Simulation summary

We ran PBEsol ΔSCF on r2SCAN+rVV10 geometries on a surface Hf atom (bonded to 3 O and 3 F, and to O of the adsorbate; 2.7 Å below the adsorbate-free surface's top heavy atom) beside intact adsorbed MeOH on amorphous HfO2 with a surface fluorine density of 6.7 nm⁻² (adsorbed at a surface density of 0.84 × 10¹⁴ per cm²) (remark: its lab check passed, but had no case like this; one small patch, and a learned potential made the glass; the surface is metastable, as it has a lower form; a bond of the surface opens; less sure for a transition metal in a compound) and found that its core-level Hf 4f7/2 binding-energy shift (relative to the substrate's own line) is 0.63 eV.